Simulation summary

[r2SCAN+rVV10] diamond(111), with one H on each top C atom, reaction C-H* + HfCl4 → C-HfCl3* + HCl (ligand exchange on a hydrogen-ended surface), surface cell area 0.88 nm²: ZPE(TS) − ZPE(adsorbed state) = -0.16 eV, zero-point vibrational contribution to the energy of the activated complex, relative to the separated reactants = -0.15 eV, change in the pre-reaction adsorption energy on including ZPE = 0.01 eV, change in the reaction energy on including ZPE, for separated reactants going to separated products = -0.18 eV